Computed values

| formula | system | functional | mean Bader net atomic charge on zinc [e] | mean Bader net atomic charge on magnesium [e] | mean Bader net atomic charge on yttrium [e] | mean Bader net atomic charge on oxygen [e] |
|---|---|---|---|---|---|---|
| zinc-blende-type Zn<sub>0.67</sub>Mg<sub>0.33</sub>O alloyed with Y, with cation-site fractions of 12.5% Y and 6.25% compensating vacancies | unstressed, disorder represented by a single Zn<sub>23</sub>Mg<sub>16</sub>Y<sub>6</sub>O<sub>48</sub> quasirandom cell | r2SCAN+rVV10 | 1.25 | 1.73 | 2.18 | -1.45 |